compound  system  method  remark  base-10 logarithm of the equilibrium fractional coverage of the intact adsorbate at 400 °C, without reactions
NH2/NH-terminated amorphous Si3N4 (4.3 NH2/nm², 4.3 NH/nm²)  MoCl5 adsorbed on a full inhibitor layer of benzoic acid (bound by PhCOOH + NH2* → C7H5O2* + NH3; 4.3 per nm²), less one molecule per cell,, 1.16 nm² cell, gas at 10 Pa  transition-state theory on HSE06-D3(BJ)//r2SCAN+rVV10  not checked against measurements; its electronic state is in doubt; one patch of a glass that a learned potential made; the slab has a lower form; with estimated vibrations  -8.6